Simulation summary

- monoclinic YP5 (P2_1/m): r²SCAN+rVV10 volume per atom 20.2 A^3/atom
- Ti3Al4 (P-6m2): r2SCAN volume per atom 16.0 A^3/atom
- monoclinic Ni2La2Sr2O7 (C2/m): r²SCAN+U volume per atom 14.0 A^3/atom
- monoclinic NbSiBr7Cl (C2/m): r²SCAN+D4 volume per atom 34.8 A^3/atom